Calculated properties

- amorphous InGaZnO$_{4}$ generated with a cooling rate of 270 K/ps, O atom (bonded to 2 In and 2 Zn; 2.57 Å from the defect) at interstitial H (charge -1; as H on metal; nearest metals Zn at 1.7 Å, In at 1.8 Å, Ga at 2.5 Å, Zn at 3.3 Å and Zn at 3.3 Å): HSE06 on r2SCAN geometries (remark: such values missed their lab check; a learned potential made the glass; usually not the lowest form at this charge) ¹⁷O NMR quadrupolar coupling parameter C_Q -1.32 MHz